Computed values

Crystal; Symmetry; Case; Theory; Remark; Result
Mg3CdTe4; P-43m; -; r2SCAN-L; -; mixing energy relative to CdTe and MgTe in the F-43m structure 0.806 meV/atom
Hf5 Sc1; P-62m, No. 189; -; OFR2; -; volume per atom 22.0 Å3/atom
Ba2 Ca4 Mg3 Sr3; C2/m, No. 12; -; r2SCAN meta-GGA; -; "calculated density 2.439 g/cm3; mean distance to the closest neighbouring atom 3.636 Å; unit-cell parameter a 17.67 Å; unit-cell edge length b 5.869 Å; c lattice constant 10.12 Å; angle between the a and c axes of the conventional cell 90.55 degrees"
Fe1 Nb11; Immm, No. 71; -; HSE06 hybrid DFT; -; volume per atom 17.2 Å3/atom
ZrRh2; P63/mmc; on the lattice of NbRh2; HSE06 hybrid DFT; -; N(E) within ~0.2 eV of E_F 0.374 states/eV per atom
TlMgZnBO3Br2; R3; -; PBE0; -; "calculated lowest direct bandgap 5.845 eV; G_Hill 13.37 GPa; E_Hill 35.57 GPa; second-order elastic constant C11 87.28 GPa; second-order elastic constant C12 34.07 GPa; second-order elastic constant C13 20.92 GPa"
Cd1 O6 Pt3; Cmmm, No. 65; -; r2SCAN meta-GGA; -; incompressibility 219 GPa
ordered Cs1.5Rb0.5CuP; Pm, No. 6; -; DFT (PBEsol); -; incompressibility 20 GPa
BaSrLaNbO6; Cm; -; r2SCAN meta-GGA; doubtful; harmonic mean of the directional hole effective masses 3.253 m_0
TiSnPtSe6; P312; -; optB88-vdW; -; formation energy per atom -0.55 eV per atom
Ir1 P1 S1; P2_13, No. 198; -; MACE-MPA-0 (machine-learned potential); -; volume per atom 15.6 Å3/atom
Ni2 Pt7; P-31m, No. 162; at 5 GPa; BEEF-vdW; -; volume per atom 14.7 Å3/atom
C1 Ge3 Si2 Sn2; Amm2, No. 38; -; HSE06 hybrid DFT; doubtful: the k-mesh, or the interpolation on it, may be too coarse; N(E) within ~0.2 eV of E_F 0.068 states/eV per atom
Mo3 Ta4; R-3m, No. 166; on the lattice of V4Mo3; AM05; -; N(E) within ~0.2 eV of E_F 0.478 states/eV per atom
Ag1 Mg2 Sc1; P4mm, No. 99; -; r2SCAN+SOC; -; "N(E) within ~0.2 eV of E_F 0.502 states/eV per atom; average electron speed at the Fermi level 5.314 10⁵ m/s"
Ti1 V2; Fd-3m, No. 227; -; r2SCAN+rVV10; -; volume per atom 14.8 Å3/atom